Simulation summary

gaseous BMe(NMe2), name: (dimethylamido)(methyl)boron / binary-encounter-Bethe (BEB) theory on G0W0 levels//ωB97X-D3(BJ) (remark: this method missed its lab check) / maximum total EI cross section: 13.8 Å²
Cl-precovered Ru(0001) (5.9 Cl per nm²) with adsorbed CH2CH2OH, A = 1.02 nm² / r²SCAN+rVV10//rev-vdW-DF2 (remark: the same calculation in rev-vdW-DF2 missed its lab check on clean surfaces) / formation energy referenced to gas-phase CH4, H2O and H2: 1.40 eV / E_ads − E_ads(clean surface), positive if weaker: 0.23 eV
4H-SiC, substitutional Sc on the Si site neighboring substitutional Ti on the Si site (ScSi–TiSi), 4H polytype, charge 0, spin 1/2, on the quasi-cubic site of Si and the quasi-cubic site of Si, about C1 symmetry, nucleus: C with 4 Si at 1.87 to 1.90 Å, 2.8 Å from the atom with the most spin, the higher in isotropic coupling's size of 2 such / DD-PBE0 on HSE06 geometries / ¹³C isotropic hyperfine parameter a_iso: 13.3 MHz / dipolar ¹³C hyperfine coupling constant T (A∥ = a_iso + 2T): 8.25 MHz / local spin population from Voronoi analysis: 0.074 electrons
amorphous InGaZnO4 (cooled at 3 K/ps), Ga atom (bonded to 5 O; 3.59 Å from the defect) at interstitial H (charge +1; as a hydroxyl; nearest metals Ga at 2.3 Å, Ga at 2.6 Å, In at 2.8 Å, Zn at 2.9 Å and In at 3.0 Å) / HSE06 on r²SCAN geometries (remark: such values missed their lab check; a learned potential made the glass; includes a lasting rearrangement of the glass) / ⁷¹Ga C_Q: -2.4 MHz
hexagonal La2O3, substitutional C on the La site (CLa), spin-polarized, total moment 1 μB at charge state -4 and 0 μB at charge state -5 / HSE (remark: the same atoms are lower as another defect; an unsure charge correction; such barriers missed their lab check, and real ones can be far lower) / classical electron capture barrier at charge -4 from the configuration coordinate diagram: 0.00 eV / Marcus-theory energy barrier to electron capture, initial charge -4: 0.00 eV
Os monomer on Ta(110) / transition-state theory on RPBE with r²SCAN+rVV10's prefactor (remark: the same calculation in r2SCAN+rVV10 missed its lab check on barriers) / hopping rate per path in the easiest direction at 25 °C: 0.019 s⁻¹ / hopping rate per path in the easiest direction at 100 °C: 12 s⁻¹ / hopping rate per path in the easiest direction at 250 °C: 18000 s⁻¹ / hopping rate per path in the easiest direction at 400 °C: 1.1e+06 s⁻¹
fluorinated α-Al2O3(0001), θ(F) = 10.2 nm⁻², ligand transfer F* + SiBr4 → Br* + SiFBr3, which hands Br to a top Al atom (originally bonded to 2 O and 2 F), cell area 1.37 nm² / ωB97M-V//r²SCAN+rVV10 (remark: not checked against measurements; the starting site has a lower form) / binding energy of the reactant on the surface before reaction (negative if bound): -0.43 eV / overall reaction energy, separated reactants to separated products: -0.38 eV / energy change from the separated reactants to the products as adsorbed, desorption not included: -0.94 eV / product desorption energy: 0.57 eV
rutile TiO2 (P42/mnm), Ta on Ti's site, charge 0, spin 1/2, about C2v symmetry, nucleus: Ti with 6 O at 1.92 to 2.00 Å, 3.56 Å from the atom with the most spin, mean of 2 alike / r²SCAN on HSE06 geometries (remark: hardly checked against measurements for such a metal; the defect's images may have set the spin's place; the orbital term is left out, and may be large; in a test radical the isotropic part was over 25% off the all-electron value) / ⁴⁷Ti anisotropic hyperfine coupling b (A∥ = a + 2b): -0.39 MHz
bare cubic TaN(100), distorted, intact adsorbed Si2Cl6, coverage 0.65 per nm² / r²SCAN on r²SCAN+rVV10 geometries (remark: the thin slab distorts; the surface is metastable, as it has a lower form; partly dissociated, with a bond stretched by over 18%) / work function (WF) of the surface with the adsorbed species: 4.19 eV
cubic Y2O3 (#206), substitutional Ge on the Y site neighboring substitutional Zr on the Y site (GeY–ZrY), charge +1, spin 1/2, on the Y site with 6 O at a mean 2.28 Å and the Y site with 6 O at a mean 2.28 Å, about C1 symmetry, nucleus: O with 3 Y at 2.23 to 2.26 Å and 1 Ge at 2.46 Å, 2.46 Å from the atom with the most spin / HSE (remark: this charge is never the stable one) / Np↑ − Np↓ in the atom's PAW sphere: 0.072 electrons
La-doped layered hexagonal Zn0.67Mg0.33O with charge-compensating cation vacancies (La on 12.5%, vacancies on 6.25% of cation sites), layers held flat, fully relaxed, single Zn23Mg16La6O48 SQS / GGA-PBEsol (remark: the same calculation in HSE06 missed its lab check) / calculated Eg (counting any defect levels): 1.55 eV
bare (-111) surface of monoclinic HfO2, reaction Ta(NMe2)5 → Ta(NMe2)4* + NMe2* (dissociative adsorption), surface supercell of 1.31 nm² / r²SCAN+rVV10 (remark: this method missed its lab check on barriers; a higher saddle may lie on the way; a lower path may exist) / energy barrier measured from the adsorbed state: 1.46 eV / relative energy of the transition state (zero = separated reactants): -0.84 eV / reverse barrier: 1.33 eV / maximum uphill energy along the reaction pathway, from any state to any later one: 1.46 eV
monoclinic ZrO2, substitutional Li on the Zr site (LiZr), charge -2, spin 1/2, about C1 symmetry, nucleus: O with 3 Zr at 2.03 to 2.18 Å, 2.85 Å from the atom with the most spin / PBEsol on HSE06 geometries (remark: this charge is never the stable one) / isotropic hyperfine parameter a for ¹⁷O: -4.02 MHz / electron–nuclear dipolar coupling constant T for ¹⁷O (A∥ = A_iso + 2T): -8.95 MHz / ¹⁷O nuclear quadrupole coupling e²Qq/h: -1.12 MHz / local spin population from Voronoi analysis: 0.056 electrons
Ga-Zn-O in the amorphous phase (Ga:Zn at. ratio 5:1), O atom (bonded to 2 Ga and 1 Zn at 1.81 to 1.95 Å), no defects, quench #7 / LAK on r²SCAN geometries (remark: such values missed their lab check; a learned potential made the glass) / C_Q(¹⁷O): 6.03 MHz
the reaction ZrCp2Cl2(g) + 6 SiH3Cl(g) → ZrSi2(s) + 2 CpH(g) + 4 SiCl2(g) + 8 H2(g) / rev-vdW-DF2 (remark: this method missed its lab check, putting depositions too far uphill) / ΔEel for the reaction: 6.76 eV / Gibbs reaction energy at 200 °C, all gases at 1 bar each: 2.06 eV / Gibbs reaction energy at 300 °C, all gases at 1 bar each: 1.17 eV / Gibbs reaction energy at 400 °C, all gases at 1 bar each: 0.28 eV
clean Pt(111) single-crystal surface, ordered monolayer of the alcohol C8H18O (R-OH → RO* + ½ H2, R = octyl) / rev-vdW-DF2 (remark: this kind of calculation missed its lab check) / packing density with the lowest energy per molecule among 3.75, 4.28 and 5: 3.75 molecules/nm²
2H-AlN, substitutional Si on the Al site neighboring an Al monovacancy (SiAl–VAl), charge -1, spin 1/2, about C1 symmetry, nucleus: N with 3 Al at 1.87 to 1.88 Å, with the most spin / HSE / ¹⁴N principal hyperfine coupling constant (smallest in magnitude): -7.97 MHz / ¹⁴N HFC principal value Aii (second largest in magnitude): -8.09 MHz / principal ¹⁴N hyperfine coupling constant of largest magnitude: 104 MHz / part of the ¹⁴N hyperfine constant a_iso due to core-electron spin polarization: -37.0 MHz
beta-Ga2O3, substitutional Ti on the Ga site neighboring a H interstitial defect (Ti_Ga–H_i), Ga site with 6 O ligands, mean bond length 2.00 Å, net spin moment 0 μB when the charge is +2 and 1 μB when it is +1, metastable geometry at charge +1 / r²SCAN (remark: the pair isn't bound at some charges; the host also self-traps holes; from an extrapolated curve; such barriers missed their lab check, and real ones can be far lower) / ΔEb for h⁺ capture (Marcus), initial charge state +1: 0.90 eV
HfS2 (P-3m1) with Re on 11.1% of the Hf sites (1.7×10²¹ cm⁻³), bulk layered crystal, periodic array of neutral dopants, at the undoped r2SCAN+rVV10 lattice, site symmetry -3m / r²SCAN+rVV10 (remark: not checked against measurements) / ⟨dNN⟩ around Re: 2.464 Å / Re off-center displacement: 0.00 Å / total magnetization per dopant atom: 3 Bohr magnetons / average nearest-neighbor distance of the replaced atom in the undoped crystal: 2.539 Å
Nb interstitial in a-Pd80Si20, optimized from starting points in the largest free-volume pockets, avg. over sites / PBEsol on r²SCAN geometries (remark: not checked against measurements; a learned potential made the glass; other atoms move most in some hops) / solution energy at the easiest hop's saddle against bulk Nb: 0.96 eV
Si(001)-(2×1):H surface (termination intact outside the sites involved), band of the scissor of GeH2 bonded to two Ge (one mode per cell) at the reacting site after the step Ge2H6(g) → Ge2H5* + H* (at the two atoms of one dimer (bare Ge and bare Ge)), simulation cell of 2.4 nm² / r²SCAN+rVV10 (remark: the product may have lower forms) / vibrational frequency in the harmonic approximation: 859 cm⁻¹ / harmonic wavenumber after deuteration (H → D): 612 cm⁻¹
CH3 adsorbed on (110)-oriented, Al/Co-terminated CoAl after prior adsorption of 6.6 CO per nm², A = 0.91 nm² / rev-vdW-DF2 / d_min(C–Al), adsorbate C to surface Al: 2.15 Å / d_min(C–Co), adsorbate C to surface Co: 2.22 Å / r_max(C–H), adsorbate-internal bonds: 1.12 Å
gaseous WCl5(NMe3), name: pentachloro(trimethylamine)tungsten / ωB97M-V without VV10//ωB97X-D3(BJ) (remark: not checked against measurements) / static isotropic electronic polarizability α_iso: 24.7 Å³
CaF2 (Fm-3m), Na on Ca's site next to a vacancy of F, in its lowest form at each charge / HSE (remark: the supercell may bias an open shell's anisotropy; not checked against measurements) / lowest eigenvalue of the elastic dipole tensor in charge state +1, with the Fermi level at the VBM (positive for lattice expansion): -1.9 eV / second-largest principal value of the elastic dipole tensor Pij at q = +1 with the Fermi level at the valence band edge (positive sign for expansion): 2.2 eV / largest principal value of the elastic dipole tensor in charge state +1 with the Fermi level at the VBM (positive for lattice expansion): 2.7 eV
reaction Co(iPr-amd)2(g) + 4 SiH2Cl2(g) → CoSi2(s) + 2 SiHCl3(g) + 4 CH3CCH(g) + 2 CH3CN(g) + 8 H2(g) + N2(g) + 2 HCl(g), iPr-amd: N,N'-diisopropylacetamidinate / RPBE//rev-vdW-DF2 (remark: this method missed its lab check, putting depositions too far uphill) / ΔEel for the reaction: 10.18 eV / Gibbs reaction energy at 200 °C, all gases at 1 bar each: -1.42 eV / Gibbs reaction energy at 300 °C, all gases at 1 bar each: -3.41 eV / Gibbs reaction energy at 400 °C, all gases at 1 bar each: -5.42 eV
interstitial H in amorphous In-Zn oxide (In:Zn = 1:2), 156-atom sample no. 2, Fermi level at the conduction band minimum, against ½H2 / DD-PBE0 (remark: a learned potential made the glass; not checked against measurements; includes a lasting rearrangement of the glass) / minimum E_form over sites (q = -1, hydroxyl next to 2 trapped electrons): -0.20 eV
orthorhombic RhSi (#62), C interstitial defect (C_i), P_CH4 = P_H2 = 1 bar, solid solution only, compounds not considered / PBEsol on rescaled r²SCAN geometries (remark: not checked against measurements) / base-10 logarithm of the solid solubility of carbon at 100 °C in atoms per matrix atom: -52.4 / base-10 logarithm of the solid solubility of carbon at 400 °C in atoms per matrix atom: -26.7 / base-10 logarithm of the solid solubility of carbon at 800 °C in atoms per matrix atom: -14.6
hydrogen loss from adsorbed cyclo[CCH2CHCHCHCH2CH2CH] forming cyclo[CCHCH2CH2CHCHCHCH]* and H* on Al/Cu-terminated θ-CuAl2(101) / harmonic transition-state theory on rev-vdW-DF2 (remark: this method missed its lab check on barriers) / log10(kf/s⁻¹) at 200 °C: 2.7 / log10(kf/s⁻¹) at 300 °C: 4.5 / log10(kf/s⁻¹) at 400 °C: 5.8 / lg(k_rev/s⁻¹) at 300 °C, site-normalised, unit coverages: 5.3
bixbyite In2O3, H interstitial defect neighboring interstitial O (H_i–O_i), spin-polarized, total moment 1 μB at charge state 0 and 0 μB at charge state -1 / DD-r²SCAN (remark: one charge is never the lowest (negative U); such values missed their lab check) / E_rel (q = 0, from the q = -1 geometry): 1.26 eV / mean number of phonons emitted (Huang–Rhys factor) on relaxing in charge state 0 from the charge -1 geometry: 48 / effective phonon energy ħΩ in charge state 0, along the 0/-1 configuration coordinate: 23 meV / E_rel (q = -1, from the q = 0 geometry): 1.44 eV / mean number of phonons emitted (Huang–Rhys factor) on relaxing in charge state -1 from the charge 0 geometry: 49 / effective phonon energy ħΩ in charge state -1, along the 0/-1 configuration coordinate: 26 meV
ferroelectric LiNbO3, substitutional Cd on the Nb site (CdNb), best-case growth conditions for incorporation, μ_Cd = -1.44 eV and μ_Nb = -7.72 eV with the elemental standard states as zero / r²SCAN with HSE06 band edges (remark: the defect may not keep this charge in a larger cell; not checked against measurements) / formation energy (charge -4, Fermi level at VBM): 14.96 eV
the reaction Ni(CH2CHCH2)(Cp)* → Ni(CH2CCH2)(Cp)* + H* on Ni-terminated δ-Ni2Si(100) (axes b < a < c) precovered with 2.9 N(CH3)2 per nm², 1.05 nm² cell / harmonic transition-state theory on rev-vdW-DF2 (remark: this method missed its lab check on clean surfaces' barriers; the layer rearranges into a higher form than its reference, and a lower one may exist; an adsorbate's ring lies on the surface, and has nearly left its metal; may be too fast, as any rise to the separated fragments isn't counted) / log10(kf/s⁻¹) at 200 °C: 3.3 / log10(kf/s⁻¹) at 300 °C: 5.1 / log10(kf/s⁻¹) at 400 °C: 6.4
bare TiSi2 (001) substrate (C54 phase), O atom (bonded to C, and to Si and Ti of the surface; one of 2 alike) of intact adsorbed Mo(CO)6, surface concentration Γ = 0.64 nm⁻² / PBEsol ΔSCF on r²SCAN+rVV10 geometries (remark: its lab check passed, but had no case like this; the thin slab distorts; the surface is metastable, as it has a lower form; at best metastable, as a reacted form is lower) / binding energy of the O 1s photoemission line (zero at the Fermi level, calibrated using one measured line): 531.83 eV